Calculated properties

InGaZnO4 (P2/m), Al on Zn's site next to a vacancy of O, with its cations ordered, on the O site with 3 In + 1 Zn neighbours at a mean 2.12 Å, net spin 0 μB at charge +3 and 1 μB at charge +2 by r2SCAN meta-GGA (remark: one charge is never the lowest (negative U); the pair isn't bound at some charges; such values missed their lab check) => Franck–Condon shift d<sub>FC</sub> in charge state +3, from the geometry of charge state +2 0.84 eV, Huang–Rhys factor S for relaxation in charge state +3 from the geometry of charge state +2 32, effective vibrational energy ħΩ of the charge +3 state along the +3/+2 configuration coordinate 21 meV, effective vibrational energy ħΩ of the charge +2 state along the +3/+2 configuration coordinate 18 meV, emission FWHM at 0 K for hole capture in charge state +2 0.42 eV
CH<sub>3</sub>C(CH)N(a) → CH<sub>3</sub>CCH(a) + N(a) on the Si-terminated (110) face of Mo<sub>3</sub>Si by rev-vdW-DF2 (remark: not checked against measurements) => reaction energy for separately adsorbed reactants and products 0.80 eV
gaseous CrO3, name: chromium trioxide by ωB97X-D3(BJ) => Cr Hirshfeld charge 0.95 e, Hirshfeld charge on each O atom -0.32 e
product complex of the gas-phase reaction Si(CH3)3(N(CH3)2) + Si(O)(OSiH3)3 → Si(CH3)3(N(CH2)(CH3)) + Si(OH)(OSiH3)3, doublet; second reactant: a molecular model of a non-bridging oxygen, which is an Si-O radical; surface modeled: silica by PW6B95-D3(BJ)//ωB97X-D3(BJ) (remark: not checked against measurements) => enthalpy relative to the separated reactants at 298 K -174.6 kJ mol⁻¹
layered hexagonal (held flat) GaN with La on 33.3% of the cation sites, stress-free, one quasi-random Ga32La16N48 cell by DFT (PBEsol) (remark: not checked against measurements) => total energy relative to the wurtzite structure 274.3 meV per formula unit
electron-induced loss of a singly charged chlorine cation from gas-phase RuH<sub>2</sub>Cl<sub>2</sub> leaving neutral RuH<sub>2</sub>Cl and 2 free electrons by PBE0-D3(BJ)//ωB97X-D3(BJ) (remark: not checked against measurements; a species has a lower, rearranged form) => thermodynamic energy threshold E<sub>thr</sub> at 0 K 16.80 eV
Si–N bond scission by N(CH<sub>3</sub>)<sub>4</sub>⁺/OH⁻ in water for the Si(NHSiH<sub>3</sub>)<sub>3</sub>-NH<sub>2</sub> cluster model of silicon nitride, with 3 extra water molecules treated explicitly, 1 mol L⁻¹ preassembled etchant, via an associative pathway by ωB97M-V/SMD//B3LYP-D4 (remark: this method missed its lab check; ωB97M-V's Si-N barriers are far below those from measured etch rates) => gas-phase electronic energy component of the Gibbs free energy of activation at 25 °C -47.9 kJ mol⁻¹, solvation contribution to the Gibbs free energy of activation (implicit solvent, 25 °C) 22.5 kJ mol⁻¹, ΔZPE term of the free-energy barrier ΔG‡ at 25 °C 12.9 kJ mol⁻¹, thermal enthalpy correction to ΔG‡ (excluding ZPE) at 25 °C -3.1 kJ mol⁻¹, −TΔS‡ at 25 °C 64.9 kJ mol⁻¹
dissociation of adsorbed CH<sub>2</sub>NCH<sub>2</sub> into adsorbed CH<sub>2</sub>N and CH<sub>2</sub> on the Si-terminated (112) surface of tetragonal WSi<sub>2</sub> by harmonic transition-state theory on rev-vdW-DF2 (remark: this method missed its lab check on barriers; the surface itself rearranges) => decadic logarithm of the forward rate coefficient in s⁻¹ at 200 °C -5.6, decadic logarithm of the forward rate coefficient in s⁻¹ at 300 °C -2.3, decadic logarithm of the forward rate coefficient in s⁻¹ at 400 °C 0.1, log10 of the backward rate constant in site⁻¹ s⁻¹ at 300 °C and unit coverages -2.9